When the reactant complex of the gas-phase abstraction Rh(C2H4)2(acac) + Br → Rh(CH3C(O)CHC(CH2)O)(C2H4)2 + HBr (doublet; acac: acetylacetonate) is calculated with ωB97M-V//ωB97X-D3(BJ) (remark: not checked against measurements), the enthalpy at 298 K relative to the separated reactants is -130.3 kJ/mol.